r2SCAN predicts that silicon nitride (P6_3/m, #176) (β-Si3N4 type, [2-1-13] tension, other stress components relaxed) has an effective elastic modulus of the slowest sound wave at tensile strain ε = 19.2% of 27.9 GPa. HSE06//r2SCAN+rVV10 predicts that the removal of one surface atom as InF3(g) on surface of amorphous InGaZnO4, initially clean, with HF adsorbed at an areal density of 12.0 nm⁻² (1.16 nm² supercell) (remark: not checked against measurements; a rebuilt layer, which a real surface needn't reach; an upper bound; one patch of a glass that a learned potential made) has a removal energy of the most easily removed site found, with surface species providing any ligands of 3.84 eV. rev-vdW-DF2 predicts that AlI adsorbed on Mo(110) (remark: this method missed its lab check) has an adsorbate binding energy (negative = attractive) of -3.20 eV and a ΔE_f (vs. Al(s), HI(g), H2(g)) of -2.71 eV. RPBE gives the Σ97 (978)[11-2] symmetric tilt grain boundary in bcc Ta (remark: the same calculation in r2SCAN missed its lab check; may depend on the cell's size) a grain-boundary energy, γ_GB of 1.340 J/m2. PBEsol gives an Mo_6 cluster adsorbed on the α-cristobalite SiO2(101) surface at a coverage of 4.9 single silanols/nm² (putative global minimum, unreacted with the surface) (remark: the same calculation in r2SCAN+rVV10 missed its lab check; may include a change of the surface itself; rests on an intact structure that is metastable against reacting with the surface) an average adatom–adatom binding energy per atom of the cluster, isolated-adatom reference (positive = attractive) of 3.85 eV, a ΔE for detaching one adatom to infinite separation on the surface of 4.70 eV, an energy per atom relative to the bulk metal of 2.97 eV, a per-atom atomisation energy of the adsorbed cluster into gas-phase atoms, leaving the clean slab of 4.15 eV, an energy required to break up into separate 4- and 2-atom clusters on the surface of 4.54 eV and an energy required to break up into separate 3- and 3-atom clusters on the surface of 6.10 eV. HSE06 on r2SCAN+rVV10 geometries predicts that polar orthorhombic (Pca21) HfO2 ((011) film at +1% biaxial strain, uniform polarization reversal through the tetragonal structure) (remark: the tetragonal structure is no minimum here, so the path may pass by others) has a calculated bandgap (at the transition state) of 6.4 eV. r2SCAN+rVV10 predicts that the reaction SbH* → Sb* + H* (decomposition of an adsorbed fragment; the group's H moves to a surface Si atom that is two bonds from its site) bridging the two atoms of one dimer (Si and Si) on clean Si(001)-(2×1) apart from the reaction site (2.36 nm² supercell) (remark: not checked against measurements) has a Δ_rE of -0.47 eV. RPBE gives a 2-atom Sb cluster on bare TiN(111), ending in Ti (lowest form found, unreacted with the surface) (remark: the same calculation in r2SCAN+rVV10 missed its lab check; the slab's magnetism may be an artefact) a per-atom atomisation energy of the adsorbed cluster into gas-phase atoms, leaving the clean slab of 4.16 eV.